DFT results

[transition-state theory on optB88-vdW//r²SCAN+rVV10 (no better than guessing on published processes)] bare W(110) versus amorphous Si3N4 with surface densities of 4.3 nm⁻² NH2 and 4.3 nm⁻² NH, initial uptake of tetrakis(tert-butoxo)hafnium after the inhibitor butanal (100 Pa; a layer with a one-molecule gap in each cell wherever it stays), partial pressure of the precursor: 10 Pa (remark: r2SCAN+rVV10 missed its lab check on sticking probabilities; first steps on ideal surfaces, not a film's selectivity; one patch of a glass that a learned potential made; the slab has a lower form; this approach missed its lab check on selectivity; uptake on W(110) may be too high): log10 of the uptake rate ratio of W(110) to Si3N4 at 150 °C = -5.3, log10 of the uptake rate ratio of W(110) to Si3N4 at 250 °C = -6.2, log10 of the uptake rate ratio of W(110) to Si3N4 at 350 °C = -5.4